First-principles data

| formula | space group | system | method | remark | result |
|---|---|---|---|---|---|
| a-InGaZnO4 with OH coverage of 6.9 nm⁻² | - | C atom (in C6H14O2Ti; bonded to 3 H and C; one of 4 alike) of the adsorbed product of the step O-H* + O-Ti(OiPr)3* → (O)2Ti(OiPr)2* + iPrOH (earlier: Ti(OiPr)4 binds at O-H and loses OiPr as iPrOH), coverage 0.86 per nm² | PBEsol ΔSCF on r2SCAN+rVV10 geometries | not checked against measurements; one small patch, and a learned potential made the glass; the surface is metastable, as it has a lower form; the product may have lower forms | core-level C 1s binding-energy shift (relative to C bonded to 3 H and C in gaseous Ti(OiPr)4) -0.49 eV |
| gas-phase ion-pair formation e⁻ + Zr(NMe2)3(O2CH) → Zr(NMe2)2(O2CH)⁺ + NMe2⁻ + e⁻ | - | - | PBE0-D3(BJ)//ωB97X-D3(BJ) | not checked against measurements | thermodynamic threshold energy at 0 K 8.40 eV |
| B diffusion along the coincidence interface of Rh(111) with N-terminated wurtzite AlN(000-1) | - | matched at 4:3 surface cells, rotated by 30°, AlN strained by -0.1% and -0.1% | DFT-r2SCAN | this method missed its lab check; an idealized interface | activation energy for diffusion along [-101] (including any defect formation energy) 1.45 eV; activation energy for diffusion along [1-21] (including any defect formation energy) 1.45 eV; activation energy in the easiest direction minus the bulk value -0.72 eV; activation energy in the easiest direction minus the bulk value, plus the segregation energy -1.12 eV |
| amorphous oxide of In and Zn in the atomic ratio 1:3 | - | Zn atom (bonded to 4 O; 3.08 Å from the defect) at interstitial H (charge +1; as a hydroxyl; nearest metals Zn at 2.3 Å, Zn at 2.5 Å, In at 2.8 Å, In at 2.8 Å and In at 3.0 Å) | DFT-r2SCAN | not checked against measurements; a learned potential made the glass; includes a lasting rearrangement of the glass; without the cell's charged background, about 0.2 eV higher per unit of positive charge; with the core hole its sign may differ | initial-state Zn 1s core-level binding energy shift relative to the Zn average in the defect-free film 0.15 eV; change in the atom's initial-state Zn 1s binding energy on introducing the defect -0.08 eV |
| monoclinic ZrO2 | P21/c | Mg on Zr's site next to Nb on Zr's site, charge -2, spin 1/2, about C1 symmetry, nucleus: O with 1 Nb at 2.01 Å and 2 Zr at 2.09 to 2.14 Å, 2.01 Å from the atom with the most spin | DD-PBE0 on HSE06 geometries | - | ¹⁷O isotropic hyperfine coupling constant 3.56 MHz; ¹⁷O anisotropic HFCC A_aniso (A∥ = A_iso + 2A_aniso) -3.31 MHz; Voronoi spin population of the atom 0.027 electrons |
| Ta3B4 | #71 | (010) top surface, current in that plane and perpendicular to [100], single crystal with fully diffuse surfaces | r2SCAN + a Boltzmann size-effect model | not checked against measurements; its bulk resistivity comes from a calculation that missed its lab check | electrical resistivity at T = 295 K for a square cross-section interconnect line with 5 nm width 35.5 μΩ·cm; electrical resistivity at T = 295 K for a square cross-section interconnect line with 10 nm width 23.3 μΩ·cm; electrical resistivity at T = 295 K for a square cross-section interconnect line with 20 nm width 17.1 μΩ·cm |
| dimolybdenum nitride (Mo2N) | #141 | isolated 0.85 nm thick (100) slab, 4 atomic layers, 300 K, current along [001] | PBEsol on rescaled r2SCAN geometries | not checked against measurements | G_ball/W (ΔEF = -0.2 eV) 5.35 G₀/nm; G_ball/W (ΔEF = -0.1 eV) 4.54 G₀/nm; G_ball/W (ΔEF = +0.1 eV) 4.80 G₀/nm; G_ball/W (ΔEF = +0.2 eV) 6.10 G₀/nm |
| clean Al(111) | - | surface Al atom (bonded to 9 Al, and to Cl and Ta of the adsorbate; 0.2 Å above the adsorbate-free surface's top heavy atom) beside intact adsorbed TaCl5, coverage 0.91 per nm² | r2SCAN+rVV10 | - | shortest Al–Al bond length 2.76 Å; longest Al-Al bond distance 3.01 Å; bond length between surface Al and adsorbate Cl 2.59 Å; bond length between surface Al and adsorbate Ta 2.80 Å |
| transition structure for formation of IrH4F2 and SiH3F via gas-phase ligand exchange of IrH3F3 with SiH4 | - | quartet path, step 1 of 2 | ωB97X-D3(BJ) | - | absolute frequency of the imaginary mode 92 1/cm; F–Si bond length (additional bond between the reactants) 2.18 Å; Mayer bond order of the extra fluorine–silicon bond connecting the two reactant fragments 0.31; sum of Hirshfeld charges on the atoms of the first reactant -0.12 e; net spin population on the first reactant fragment 2.04 |
| the reaction CH2NH* → CH2* + NH* on Si/Ti-terminated Ti5Si3(0001) | - | - | harmonic transition-state theory on optB88-vdW//rev-vdW-DF2 | the same calculation in rev-vdW-DF2 missed its lab check on barriers; the program warned about an electronic state | log10(kf/s⁻¹) at 200 °C 6.1; log10(kf/s⁻¹) at 300 °C 7.4; log10(kf/s⁻¹) at 400 °C 8.3; common logarithm of the rate constant of the back reaction in s⁻¹ per site, at 300 °C and unit coverages -9.2; reactive sticking coefficient at 300 °C (log10) 0.0 |
| adsorbed cyclo-CCH2CH2CCHCH2CHCH on the (100) surface of iridium | - | - | r2SCAN+rVV10//rev-vdW-DF2 | the same calculation in rev-vdW-DF2 missed its lab check | energy of formation from CH4(g) and H2(g) 6.63 eV |
| interstitial H near the interface of HfSiO4 on Si(001) | - | 4.1 Å into the amorphous HfSiO4 from interface 2, the lower (001) face of Si against HfSiO4, bonded to 1 O at charge +1, bonded to 1 Hf + 1 Si at charge -1 | DFT-HSE06 | one site in one model | total spin magnetic moment (q = -1) 0.00 Bohr magnetons; distance from the H atom to its nearest bonded neighbor, Si, in the -1 charge state 1.482 Å; intrinsic atomic orbital (IAO) partial charge of H in charge state -1 -0.22 e |
| wurtzite beryllium oxide | - | F_O-F_O pair, charge -2 | DFT-r2SCAN | leaves out electrons in basins with no nucleus | mean Bader charge on 2 O atoms at 2.5 Å from the defect centre -1.75 e; net atomic charge from Bader analysis for one O atom 2.7 Å from the center of the defect -1.72 e; net atomic charge from Bader analysis for one Be atom 2.9 Å from the center of the defect 1.73 e; net atomic charge from Bader analysis for one O atom 3.2 Å from the center of the defect -1.71 e; net atomic charge from Bader analysis for one Be atom 3.3 Å from the center of the defect 1.73 e; net atomic charge from Bader analysis for one O atom 3.3 Å from the center of the defect -1.71 e |
| Si3Ge (P-4m2) with Al on 0.521% of the Si sites (1.9×10²⁰ cm⁻³) | - | ordered alloy, periodic array of neutral dopants, site beside 2 Si and 2 Ge, at the undoped r2SCAN lattice, site symmetry mm2, no spin-orbit coupling | LAK on r2SCAN geometries | not checked against measurements; another form is close in energy, and other methods may prefer it | doping shift ΔEv of the lowest-energy component of the split VB edge -0.233 eV; spectral weight carried by the lowest component of the split valence band maximum 8 %; doping shift ΔEv of the second-lowest-energy component of the split VB edge 0.049 eV; VBM spectral weight (second split component from the bottom) 91 % |
| second transition state in the aqueous cleavage of the Si-O bond of Si(OSi(OH)3)2(OH)-OSi(OH)3 (a cluster model of SiO2) by H3PO4 | - | 3 further explicit waters, etchant at 1 mol/L, associative path; at this point: H transfer | B3LYP-D4/C-PCM | - | Si–O(leaving group) distance 1.843 Å; imaginary-mode frequency νi (magnitude) 535 1/cm |
| Co(CO) adsorbed on (110)-oriented, Al/Co-terminated CoAl after prior adsorption of 6.6 CO per nm² | - | 0.91 nm² cell | optB88-vdW//rev-vdW-DF2 | the same calculation in rev-vdW-DF2 missed its lab check on clean surfaces | formation energy ΔEf with respect to solid cobalt and gaseous CH4, H2O and H2 2.34 eV; change in E_ads with respect to the pristine surface (positive = less strongly bound) 0.50 eV |